| Compound | Space group | Case | experiment | Method | Result |
|---|---|---|---|---|---|
| tetragonal CrCs2Cl6 | I4/mmm | - | - | DFT-r2SCAN | formation energy per atom -1.75 eV atom⁻¹ |
| hexagonal beryllium fluoride | P63mc | - | BeF2 (amorphous): density = 1.986 g/cm³ (298 K); BeF2 (cristobalite): cohesive energy = 4.94 eV per atom | r²SCAN+rVV10 | theoretical density 1.73 g/cm³; decomposition energy ΔE_d (compound minus competing phases) 29 meV atom⁻¹; cohesive energy E_c 5.38 eV atom⁻¹ |
| orthorhombic calcium chloride | Pca21 | - | - | r²SCAN, an upper bound | ferroelectric double-well depth -10.2 meV atom⁻¹ |
| hexagonal iridium trisilicide | P63/mmc | - | - | DFT-r2SCAN | magnetic moment 0.00 μB/atom |
| rhombohedral RbF3 | R-3m | - | - | r²SCAN+rVV10 | magnetic moment 0.00 μB/atom |
| tetragonal PdCs2ICl5 | I4mm | - | - | r²SCAN+rVV10 | theoretical density 4.09 g/cm³; decomposition energy ΔE_d (compound minus competing phases) 23 meV atom⁻¹; cohesive energy E_c 2.98 eV atom⁻¹ |
| AlZr2C MAX phase | - | compare: mixture | - | DFT-PBEsol | volume V from the PBE functional revised for solids (PBEsol) 16.99 Å³ per atom; E_f (PBEsol) -0.707 eV atom⁻¹ |
| monoclinic PtLi5N2 | P2/m | - | - | DFT-r2SCAN | formation energy per atom -0.46 eV atom⁻¹ |
| tetragonal PCl9Te | P4/n | - | - | an independent-particle absorption spectrum (r²SCAN+D4, shifted to HSE06's gap) | photon energy at which the absorption coefficient reaches 1 μm⁻¹ 2.28 eV; ion-clamped dielectric constant within the independent-particle approximation (IPA) 3.74; IPA birefringence Δn(0) in the static limit 0.014; static refractive index in the independent-particle approximation 1.93; calculated absorption onset relative to the band gap 0.14 eV |
| K3B6O10Cl | R3m | - | density = 2.428 g/cm³ (calculated from X-ray cell, X-ray diffraction) | DFT-r2SCAN | theoretical density 2.42 g/cm³; decomposition energy ΔE_d (compound minus competing phases) -13 meV atom⁻¹; cohesive energy E_c 6.03 eV atom⁻¹ |
| NbReO6 | I4mm | gap: HSE06, wavelength: 589, thickness: 500 | - | DFT-r2SCAN | calculated E_P at the smallest direct gap 0.00 eV |
| cubic Li4H | Pm-3m | - | - | phonons alone in PBEsol, at 300 K | 300 K mean free path of conduction electrons 5.3 nm |